First-principles data

Compound  Symmetry  System  Functional  Result  expt.
cubic CaSiO3 perovskite  Pm-3m  -  r²SCAN0, of the electrons alone, at long wavelengths  birefringence 0.000; refractive index 1.817  CaSiO3 (wollastonite, P-1): refractive index 1.61 (at 589 nm, anisotropic crystal); CaSiO3 (wollastonite, triclinic, P-1): size of the birefringence 0.014 (at 589 nm, natural mineral)
Na₂GeO₃  Cmc2₁  -  r²SCAN  lattice thermal conductivity in its best direction at 300 K by the Boltzmann equation in r2SCAN 6.16 W/(m K)  -
Ho₂Re₂C₃ (31-1)  C2/m  -  r²SCAN  surface energy 1.5 J/m²  -
δ-WN  P-6m2  -  GGA-PBEsol  density 16.33 g/cm³; energy above competing phases 267 meV/atom; states at Fermi level 0.49 per eV per atom  density 15940 kg/m³ (hexagonal)
Sr2Hf7O16  R-3  (11-23) surface  r²SCAN  ionization potential 6.6 eV  -
PbSb2O6-type SrSb2O6  P-31m  -  r²SCAN+rVV10  shear modulus 52 GPa; Young's modulus 133 GPa  -
LiSc₃O₄  I4/mmm  -  r²SCAN, with independent particles  film's extinction coefficient k at 365 nm 0.25; film's refractive index n at 365 nm 0.94  -
HgBe₂Te₃  Cc  temperature: 300, mass of: Hg, mass: 112.4  Boltzmann equation in r²SCAN, with Hg's mass set to 112.4  mean lattice thermal conductivity at 300 K by the Boltzmann equation in r2SCAN, with one element's mass changed 4.15 W/(m K); lattice thermal conductivity in its best direction at 300 K by the Boltzmann equation in r2SCAN, with one element's mass changed 4.36 W/(m K); lattice thermal conductivity in its worst direction at 300 K by the Boltzmann equation in r2SCAN, with one element's mass changed 3.97 W/(m K); ratio of the best direction's lattice thermal conductivity to the worst's at 300 K by the Boltzmann equation in r2SCAN, with one element's mass changed 1.10; mean lattice thermal conductivity with one isotope of each element at 300 K by the Boltzmann equation in r2SCAN, with one element's mass changed 4.21 W/(m K); mean width of the phonons, as a share of their frequency, at 300 K by the Boltzmann equation in r2SCAN, with one element's mass changed 1.20 %  -